At the r²SCAN level, monoclinic SrNb₂V₂O₁₁ [Cc] shows an E_f of -2.9 eV atom⁻¹.

At the r²SCAN+rVV10 level, orthorhombic Ga₂GeSbAs [Imm2] shows an E_f of -0.2 eV atom⁻¹.

According to r²SCAN, rhombohedral Sc₃InO₆ [R3̄] has an E_f of -3.3 eV atom⁻¹.

According to r²SCAN+rVV10, hexagonal RbZnP [P6₃/mmc] has an E_f of -0.6 eV atom⁻¹.

According to HSEsol, tetragonal ZnGaAlSiAs₄ [I4̄] has an E_f of -0.4 eV atom⁻¹.

At the r²SCAN level, hexagonal WIrB₄ [P6̄m2] shows an E_f of -0.2 eV atom⁻¹.

At the r²SCAN level, monoclinic SrCaVMoO₆ [Pc] shows an E_f of -2.8 eV atom⁻¹.

At the r²SCAN level, tetragonal RbHgZnF₆ [P4₂/mmc] shows an E_f of -2.1 eV atom⁻¹.

According to r²SCAN, monoclinic Sc₁₇CO₆N₁₀ [C2/m] has an E_f of -2.5 eV atom⁻¹.

According to r²SCAN, tetragonal RuCd₂Sb [P4₂/mnm] has an E_f of 0.0 eV atom⁻¹.

According to r²SCAN, tetragonal Tl₂Ga₄Te₉ [P4/m] has an E_f of -0.4 eV atom⁻¹.

According to revTPSS, KGaSe2 [C2/c] has an E_f of -1.0 eV atom⁻¹.

At the r²SCAN level, Ag2GeTeSe2 [Cmc21] shows an E_f of -0.2 eV atom⁻¹.

At the r²SCAN+U level, monoclinic PbCoSiO₄ [P2₁] shows an E_f of -2.1 eV atom⁻¹.

At the r²SCAN+rVV10 level, Pb4Te2SeS [R-3m] shows an E_f of -0.6 eV atom⁻¹.

At the r²SCAN level, tetragonal ScAg₇As [P4/nmm] shows an E_f of -0.3 eV atom⁻¹.